Ni$_3$Co$_3$Ru (11$\bar{2}$0) (R3m) (6.3 Å film) was studied in DFT (PBEsol), where its mean nearest-neighbour distance equals 2.361 Å, its slab thickness between the outermost nuclei equals 5.035 Å and its minimum interatomic distance equals 2.316 Å. SrO$_3$ (010) (Aea2) (12.9 Å film) was studied in hybrid DFT (HSE06), where its mean nearest-neighbour distance equals 1.694 Å, its slab thickness between the outermost nuclei equals 11.17 Å and its minimum interatomic distance equals 1.417 Å. Within DFT (r2SCAN), the (101) surface of Ti5Rh4Pt (P4/mmm) (8.6 Å film) is found to have a mean nearest-neighbour distance of 2.541 Å, a slab thickness between the outermost nuclei of 7.553 Å and a minimum interatomic distance of 2.497 Å. Within DFT (PBEsol), a (010)-oriented film of Al$_7$Ga$_2$W$_2$ (about 12 Å thick (on the ordered crystal's own axes), with Cd for the outermost Ga) is found to have a mean nearest-neighbour distance of 2.614 Å, a z$_{max}$ − z$_{min}$ of the atomic positions of 12.20 Å and a nearest-neighbour separation between a substitutional atom and the host film of 2.822 Å.